r2SCAN+rVV10 predicts that cubic InNiSn (F-43m, #216) has an enthalpy of formation of -0.23 eV/atom.

vdW-DF2 gives LaAuSi (P63mc) (remark: doubtful: it includes the strain energy of another functional's geometry) an enthalpy of formation of -0.64 eV/atom.

MACE-MPA-0 (machine-learned potential) gives rhombohedral TiNb2TaC3 (R3m, #160) an enthalpy of formation of -0.62 eV/atom.

MACE-MPA-0+D3(BJ) (machine-learned potential) gives Sc2AlInO6 (P21/c) an enthalpy of formation of -3.08 eV/atom.

AM05 predicts that tetragonal ordered W0.75Mo0.25Si2 (P4/mmm, #123) (remark: doubtful: it includes the strain energy of another functional's geometry) has an enthalpy of formation of -0.54 eV/atom.

LDA predicts that Cs2SrSn2SeS3 (Cm) (remark: doubtful: it includes the strain energy of another functional's geometry) has an enthalpy of formation of -1.18 eV/atom.

PBEsol gives tetragonal Ta5MoSi2 (P-4m2, #115) an enthalpy of formation of -0.35 eV/atom.

PET-OMAD-S (machine-learned potential) predicts that cubic MgYPd2 (Fm-3m, #225) has an enthalpy of formation of -0.80 eV/atom.